Simulation summary

Crystal, Symmetry, System, Functional, Remark, Maximum local spin moment [μB]
ScMnCl5, No. 15, spins parallel, LDA+U, doubtful: it relaxed to a cell whose proportions differ from the given one's by over 8%, 4.515